Within DFT (LDA), a neutral Ga interstitial in InGaSb2 (space group P3m1, trigonal) (pure-element reservoirs, 36-atom supercell) (remark: doubtful: it includes the strain energy of another functional's geometry) is found to have an E_form of 0.80 eV.
Within HSE06@PBE, BiSb3Se3Te3 (space group Cm, monoclinic) (remark: doubtful: the step to a band edge, which was taken from another method's bands, may not hold here) is found to have a calculated band-gap energy of 0.00 eV.
Within PBEsol+D3(BJ), a 2D form of SiSSe (space group P3m1, trigonal) (2L) is found to have a m_e* of 0.25 mₑ.
A 2D form of HfSn2SSe5 was studied in DFT-PBEsol, where its IP equals 5.82 eV.
A 2D form of InGaSe3 (space group R3m, rhombohedral) (2L) was studied in PET-OMat-S+D3(BJ) (machine-learned potential), where its cleaving energy equals 0.42 J/m².
Within DFT-PBEsol, the (110) face of B2 TiRu (thickness t = 6.5 Å) is found to have an E_vac − E_F of 4.67 eV.
Within DFT-PBEsol, ZrSnGe2O8 (space group P-1, triclinic) is found to have an elastic Debye temperature θ_D of 660.1 K.
Within BLYP, Cu3Ni (space group Pm-3m, cubic) is found to have a calculated band-gap energy of 0.00 eV. In the lab, Cu0.75Ni0.25 (alloy, Fm-3m) shows a band gap of 0 eV (metallic, no gap).
A sheet of HfZrS2Te2 was studied in DFT-r2SCAN (remark: doubtful), where its conduction band minimum below the vacuum level equals 4.72 eV.
Within PET-OMat-S (machine-learned potential), P incorporated on the Ge sublattice in Si4Ge3C (space group P-43m, cubic) (site fraction 1/12) is found to have a substitutional energy of -0.48 eV.
Within DFT-PBE, GaAl4P4As (space group Cm) is found to have a separation of the closest pair of atoms of 2.380 Å.
The (110) face of TiCoCuAl (space group Pmm2, orthorhombic) (thickness t = 8.7 Å) was studied in DFT-PBEsol, where its DOS near E_F (about ±0.2 eV) equals 1.005 states/eV per atom.
Within PBE+D3, PbCdS2 (space group R-3m, rhombohedral) is found to have an average volume per atom of 23.4 Å3/atom.
As incorporated on the C sublattice in 3C-carborundum (site fraction 1/27) was studied in PET-OMat-S (machine-learned potential), where its substitutional energy equals 2.94 eV.
ThB12 (thorium dodecaboride) (space group Fm-3m, cubic) was studied in DFT-r2SCAN, where its ΔH_f equals -0.26 eV/atom.
Within DFT-PBEsol, the (10-10) face of BaCP2 (space group R-3m, rhombohedral) (thickness t = 6.0 Å) is found to have a ⟨d_NN⟩ of 1.963 Å, a distance between the top and bottom atomic planes of the slab of 5.038 Å and a separation of the closest pair of atoms of 1.651 Å.
Within DFT-r2SCAN, the (001) face of FeSi-type cobalt monosilicide (thickness t = 8.8 Å) (remark: doubtful: it includes the strain energy of another functional's geometry) is found to have a surface energy per unit area of 2.08 J/m².
Within rVV10, neutral interstitial Li in beta-anhydrous magnesium chloride (space group P-3m1, trigonal) (27-atom simulation cell, +1% equibiaxial strain parallel to (0001)) is found to have a largest displacement of a host atom of 0.310 Å.
Within LAK, Br substituting for Cl in Cu3TeS3Cl (space group R3m) (1 in 4) (remark: doubtful: it includes the strain energy of another functional's geometry) is found to have a substitutional energy of 0.56 eV.
The (11-20) face of MgBeO2 (space group P3m1, trigonal) (thickness t = 7.5 Å) was studied in DFT-PBEsol, where its IP equals 5.33 eV.
The (11-20) face of Al3AsSb2 (space group P3m1, trigonal) (thickness t = 8.5 Å) was studied in DFT-PBE, where its IP equals 4.82 eV.
Within LDA (VWN), RuRh3 (space group Pm-3m, cubic) is found to have a DOS near E_F (about ±0.4 eV) of 1.222 states/eV per atom.
The (11-20) face of Li4CdP2 (space group R-3m, rhombohedral) (thickness t = 8.7 Å) was studied in HSE06@PBE, where its conduction band minimum below the vacuum level equals 3.09 eV.
Within DFT (LDA), the (11-20) face of ZrTiN2 (space group P-6m2, hexagonal) (thickness t = 4.6 Å) is found to have a DOS near E_F (about ±0.2 eV) of 0.732 states/eV per atom.
Within DFT-PBEsol, the (010) face of Li4AlTaO6 (space group Amm2, orthorhombic) (thickness t = 15.5 Å) is found to have a ⟨d_NN⟩ of 1.863 Å, a distance between the top and bottom atomic planes of the slab of 14.20 Å and a separation of the closest pair of atoms of 1.727 Å.
Within DFT-PBEsol, the (11-20) surface of In4NP2As (space group R3m) (6.1 Å film) is found to have a calculated min. direct gap of 0.694 eV.
A 2D form of SnSTe (space group P3m1, trigonal) (2L) was studied in LDA (VWN), where its DOS near E_F (about ±0.2 eV) equals 0.370 states/eV per atom.
Within rev-vdW-DF2, a neutral Se monovacancy (site 6 of 6) in WMoSe3Te (space group P3m1, trigonal) (simulation box of 36 atoms) is found to have an average outward relaxation of the first-neighbor shell around the defect of -0.081 Å and a largest displacement of a host atom of 0.086 Å.
Hf2Zr2S5Se3 (space group Cm, monoclinic) was studied in PBE+D3(BJ), where its harmonic average of the effective mass of holes over crystal directions equals 0.328 mₑ.
The (11-20) face of Cd2Zn3S5 (space group R3m, rhombohedral) (thickness t = 7.8 Å) was studied in AM05, where its calculated min. direct gap equals 2.436 eV.
Within SCAN, Ge2HfSiN4O2 (space group P1, triclinic) is found to have a calculated band-gap energy of 3.57 eV.
The (10-11) face of SrAl2Si2 (space group P-3m1, trigonal) (thickness t = 13.1 Å) was studied in PBE+D3, where its E_vac − E_F equals 4.21 eV.